First-principles data

* an isolated pair of neutral Be and Os atoms, lowest electronic state found, head-on collision, by centre-of-mass energy: scalar-relativistic PBE0 (remark: not checked against measurements) minimum internuclear distance at a collision energy of 300 eV 0.581 angstrom, minimum internuclear distance at a collision energy of 1000 eV 0.3893 angstrom, minimum internuclear distance at a collision energy of 3000 eV 0.2492 angstrom
* uncovered Ir(111) surface, reaction Br* + H* → HBr (ligand's removal by adsorbed hydrogen; following HBr → Br* + H*), surface cell area 1.02 nm²: r²SCAN+rVV10 transition-state interatomic distance of the H–Br bond made in the reaction 1.46 angstrom, TS bond length of the H–Ir bond that is cleaved 2.58 angstrom, TS bond length r(Br–Ir), shortest of 3 bonds broken in the reaction 2.66 angstrom, length of the longest of 3 scissile Br–Ir bonds in the TS geometry 3.94 angstrom, lower-bound estimate of the transition structure's imaginary frequency 162 1/cm
* ruthenium atom replacing aluminum at the Σ3 [1$\bar{1}$0](111) symmetric tilt grain boundary in IrAl of CsCl type, area per solute atom of 0.62 nm²: GGA-PBEsol (remark: not checked against measurements; the fracture surfaces are metastable) Δ(2γ_int) per solute atom in the Rice-Wang model, solute at its most stable site on either fracture surface (negative = embrittling) 0.23 eV
* Mg$_{2}$Ir$_{5}$B$_{2}$As [P4/mbm], crystal structure from r2SCAN: GGA-PBEsol Fermi velocity averaged over the Fermi surface 6.08 ×10⁵ m/s
* bare W(110) slab, reaction C2H3O2* + H2 → AcOH + H* at a full inhibitor layer of acetic acid (bound by AcOH → C2H3O2* + ½ H2; 7.4 per nm²), 1.48 nm² periodic slab, gas held at 10 Pa: transition-state theory on rev-vdW-DF2//r²SCAN+rVV10 (remark: r2SCAN+rVV10 missed its lab check on layers' densities and losses; the loss may only thin the layer) log10 of the net rate per site in s⁻¹ at 150 °C, ignoring competing reactions -17.7, log10 of the net rate per site in s⁻¹ at 250 °C, ignoring competing reactions -13.7, log10 of the net rate per site in s⁻¹ at 350 °C, ignoring competing reactions -11.0, log10 of the net rate per site in s⁻¹ at 450 °C, ignoring competing reactions -9.0
* gaseous WI6, name: tungsten hexaiodide: r²SCAN-D4//ωB97X-D3(BJ) (remark: not checked against measurements; the neutral has a lower form) IP_vert 8.11 eV, adiabatic ionization energy (rearranged cation) 7.52 eV, adiabatic electron affinity 3.95 eV
* amorphous phase of InGaZnO$_{4}$ (270 K/ps quench), O atom (bonded to 1 In and 3 Ga; to 1 In and 2 Ga without the defect; 2.51 Å from the defect) at interstitial H (charge -1; as H on metal; nearest metals Ga at 1.7 Å, Zn at 1.8 Å, Zn at 2.6 Å, In at 3.0 Å and Ga at 3.1 Å): r²SCAN (remark: not checked against measurements; a learned potential made the glass; usually not the lowest form at this charge; without the cell's charged background, about 0.2 eV higher per unit of positive charge; with the core hole its sign may differ) initial-state ΔBE(O 1s) vs. the O mean in the defect-free film 0.01 eV, initial-state chemical shift of the O 1s XPS binding energy from the same atom's defect-free value -0.08 eV
* bare non-crystalline Al$_{2}$O$_{3}$, surface Al atom (bonded to 4 O, and to Cl of the adsorbate; 1.0 Å below the adsorbate-free surface's top heavy atom) beside reacted TiCl4 (split into Cl3Ti (on Al and O) and Cl (on Al)), coverage = 0.90/nm2: HSE06 ΔSCF on r²SCAN+rVV10 geometries (remark: its lab check passed, but had no case like this; one small patch, and a learned potential made the glass; its calibration, in a metal, may not carry over; other products may be lower) E$_{B}$(Al 2p3/2) (adsorbate-free surface E$_{vac}$ = 0, calibrated to one experimental line) 80.36 eV
* aqueous cleavage of the Si-O bond of SiF2-O in the ring SiF2O(SiH2O) (a cluster model of strained SiO2) by water, microsolvated by 3 additional waters, in pure water, associative channel, not the lowest located: r²SCAN-D4/SMD//B3LYP-D4 (remark: this method missed its lab check; rough, as a constrained structure stands in for a saddle) ΔG‡(25 °C, largest rise from reactants or any earlier minimum) 27.7 kJ/mol
* unmodified ruthenium (0001), ordered monolayer of the carboxylic acid C5H10O2 (R-COOH → RCOO* + ½ H2, R = butyl), 4.54 × 10¹⁴ molecules/cm², 2 per cell: r²SCAN+rVV10 on rev-vdW-DF2 geometries (remark: not checked against measurements) ΔE$_{rxn}$ per molecule (vs uncoated surface + gas, negative if favourable) -1.90 eV, bare-substrate work function 5.16 eV
* aqueous [Hf(C$_{2}$H$_{3}$O$_{2}$)(OH)$_{4}$(H$_{2}$O)]⁻ ion, octahedral, singlet, ligand bound by 1 carboxyl O; ligand, in any protonation state: acetate: B3LYP-D4/C-PCM with no outer waters harmonic frequency of the highest-energy normal mode 3848 1/cm
* octafluorocyclobutane adsorbed on Si0.5Ge0.5(100), with OH on each dimer's Si and H on its Ge, on alternate sides of the row, molecular adsorption, coverage 0.82 nm⁻²: rev-vdW-DF2//r²SCAN+rVV10 (remark: not checked against measurements; one random arrangement of the alloy) energy of adsorption, negative when adsorption is favorable -0.33 eV
* hydroxylated (0001) surface of wurtzite-type ZnO, bearing 5.6 bridging OH groups per square nanometre, reaction O-H* + Sn(OMe)4 → O-Sn(OMe)3* + MeOH (first ligand exchange), surface cell area 1.08 nm²: r²SCAN+rVV10 (remark: the polar slab has an unscreened field) d_Sn-O (new bond, final state) 1.93 angstrom
* loss of one H atom from adsorbed CH$_{3}$CH(CH$_{3}$)NC(CH$_{3}$)NC(CH$_{2}$)CH$_{2}$ to the Cu(111) surface, leaving CH$_{3}$CH(CH$_{2}$)NC(CH$_{3}$)NC(CH$_{2}$)CH$_{2}$* and H*: rev-vdW-DF2 d(C–H) at the transition state for the bond being cleaved 1.82 angstrom, modulus of the imaginary harmonic frequency of the transition structure on a rigid slab 754 1/cm, net atomic Bader charges summed over the adsorbate in the transition state -0.88 e, zero-point energy correction to the forward activation energy -0.19 eV
* formation of the TaF$_{4}$(NH$_{3}$)⁺/F⁻ ion pair in electron collisions with free TaF$_{5}$(NH$_{3}$) molecules: B2GP-PLYP-D3(BJ)//ωB97X-D3(BJ) (remark: not checked against measurements) thermochemical threshold E$_{th}$(0 K) 9.40 eV
* a-In-Ga-O (cation ratio In:Ga = 3:1), O atom (bonded to 4 In at 2.09 to 2.48 Å), no defects, quench #4: r²SCAN with semicore states (remark: such values missed their lab check; a learned potential made the glass) ¹⁷O C_Q 3.43 MHz